Simulation summary

r²SCAN+rVV10 run on Li2BaSnSe4 (I-42m) finished: density of states effective mass for electrons = 0.49 m0, N_c at room temperature = 8.5e+18 cm⁻³, energy difference between the first and second conduction bands = 1.82 eV, hole effective mass = 0.79 m0, valence band DOS mass = 0.82 m0, hole effective density of states (Nv) at room temperature = 1.9e+19 cm⁻³
r2SCAN meta-GGA run on Sr3ZnON2 (P4/mmm, #123) finished: density of states effective mass for electrons = 3.2 m0, N_c at room temperature = 1.5e+20 cm⁻³, energy difference between the first and second conduction bands = 0.00 eV, hole effective mass = 0.97 m0, valence band DOS mass = 1.8 m0, hole effective density of states (Nv) at room temperature = 5.9e+19 cm⁻³
r2SCAN meta-GGA run on lithium lead uranium sulfide (Li3Pb2US6) (C2/m, #12) finished: density of states effective mass for electrons = 8.9 m0, N_c at room temperature = 6.6e+20 cm⁻³, splitting between the lowest CB and the next like-spin CB = 0.01 eV, hole effective mass = 1.8 m0, valence band DOS mass = 1.4 m0, hole effective density of states (Nv) at room temperature = 4.2e+19 cm⁻³
r²SCAN+rVV10 run on C14H28CoN2O16P4 (P-1) finished: density of states effective mass for electrons = 13 m0, N_c at room temperature = 1.1e+21 cm⁻³, splitting between the lowest CB and the next like-spin CB = 1.10 eV, opposite-spin CB edge relative to the overall CB minimum = 1.10 eV, valence band DOS mass = 13 m0, hole effective density of states (Nv) at room temperature = 1.2e+21 cm⁻³
r²SCAN+rVV10 run on C11H10Cl2N2NiO (P-1) finished: density of states effective mass for electrons = 7.0 m0, N_c at room temperature = 4.6e+20 cm⁻³, splitting between the lowest CB and the next like-spin CB = 0.12 eV, opposite-spin CB edge relative to the overall CB minimum = 0.53 eV, hole effective mass = 3.7 m0, valence band DOS mass = 2.4 m0
r2SCAN meta-GGA run on KCmW2O8 (C2/c) finished: density of states effective mass for electrons = 6.2 m0, N_c at room temperature = 3.9e+20 cm⁻³, splitting between the lowest CB and the next like-spin CB = 0.09 eV, hole effective mass = 20 m0, valence band DOS mass = 21 m0, hole effective density of states (Nv) at room temperature = 2.4e+21 cm⁻³
r²SCAN+U run on gallium vanadium fluoride (GaVF3) (Pm-3m, #221) finished: density of states effective mass for electrons = 1.2 m0, N_c at room temperature = 3.2e+19 cm⁻³, splitting between the lowest CB and the next like-spin CB = 1.08 eV, hole effective mass = 27 m0, valence band DOS mass = 48 m0, hole effective density of states (Nv) at room temperature = 8.2e+21 cm⁻³
r2SCAN meta-GGA run on RbB3O5 (P212121, #19) finished: density of states effective mass for electrons = 0.57 m0, N_c at room temperature = 1.1e+19 cm⁻³, energy difference between the first and second conduction bands = 1.06 eV, hole effective mass = 13 m0, valence band DOS mass = 12 m0, hole effective density of states (Nv) at room temperature = 1e+21 cm⁻³
r2SCAN meta-GGA run on Ce2Ac2O7 (Fd-3m) finished: density of states effective mass for electrons = 33 m0, N_c at room temperature = 4.7e+21 cm⁻³, energy difference between the first and second conduction bands = 0.00 eV, hole effective mass = 5.6 m0, valence band DOS mass = 15 m0, hole effective density of states (Nv) at room temperature = 1.4e+21 cm⁻³
r2SCAN meta-GGA run on CsSnSbF6 (P3, #143) finished: density of states effective mass for electrons = 1.8 m0, N_c at room temperature = 6.1e+19 cm⁻³, energy difference between the first and second conduction bands = 0.53 eV, hole effective mass = 3.4 m0, valence band DOS mass = 3.4 m0, hole effective density of states (Nv) at room temperature = 1.5e+20 cm⁻³
r²SCAN+rVV10 run on rubidium copper sulfide (Rb3CuS2) (R-3c, #167) finished: density of states effective mass for electrons = 0.44 m0, N_c at room temperature = 7.3e+18 cm⁻³, energy difference between the first and second conduction bands = 1.06 eV, hole effective mass = 14 m0, valence band DOS mass = 14 m0, hole effective density of states (Nv) at room temperature = 1.4e+21 cm⁻³
r²SCAN+rVV10 run on silver tin selenide (Ag2Sn3Se4) (C2/m, #12) finished: density of states effective mass for electrons = 0.52 m0, N_c at room temperature = 9.4e+18 cm⁻³, energy difference between the first and second conduction bands = 0.05 eV, hole effective mass = 0.34 m0, valence band DOS mass = 0.83 m0, hole effective density of states (Nv) at room temperature = 1.9e+19 cm⁻³
r2SCAN meta-GGA run on RaAg2SiS4 (I222) finished: density of states effective mass for electrons = 0.29 m0, N_c at room temperature = 4e+18 cm⁻³, energy difference between the first and second conduction bands = 1.56 eV, hole effective mass = 0.50 m0, valence band DOS mass = 0.49 m0, hole effective density of states (Nv) at room temperature = 8.7e+18 cm⁻³
r2SCAN meta-GGA run on β-Li3AsO4 finished: density of states effective mass for electrons = 0.59 m0, N_c at room temperature = 1.1e+19 cm⁻³, energy difference between the first and second conduction bands = 1.71 eV, hole effective mass = 4.7 m0, valence band DOS mass = 4.3 m0, hole effective density of states (Nv) at room temperature = 2.3e+20 cm⁻³
r2SCAN meta-GGA run on barium hafnium hydride (BaHfH6) (P2/c, #13) finished: density of states effective mass for electrons = 1.9 m0, N_c at room temperature = 6.5e+19 cm⁻³, energy difference between the first and second conduction bands = 0.04 eV, hole effective mass = 0.98 m0, valence band DOS mass = 1.6 m0, hole effective density of states (Nv) at room temperature = 5.3e+19 cm⁻³
r2SCAN meta-GGA run on Li2SbAsS4 (Imma, #74) finished: density of states effective mass for electrons = 1.2 m0, N_c at room temperature = 3.4e+19 cm⁻³, energy difference between the first and second conduction bands = 0.10 eV, hole effective mass = 1.0 m0, valence band DOS mass = 2.9 m0, hole effective density of states (Nv) at room temperature = 1.2e+20 cm⁻³